HfZrO4 (space group P2_1), Er_Hf defect, chemically ordered alloy | DD-RSH-CAM | distance from the Er atom to its nearest neighbour, O (charge +1) 2.11 Å | displacement of the Er atom from the lattice site (charge +1) 0.25 Å | distance from the Er atom to its nearest neighbour, O (charge -1) 2.17 Å | displacement of the Er atom from the lattice site (charge -1) 0.05 Å
tetragonal PbTiO3, Er on Pb's site | r²SCAN | distance from the Er atom to its nearest neighbour, O (charge 0) 2.30 Å | displacement of the Er atom from the lattice site (charge 0) 0.23 Å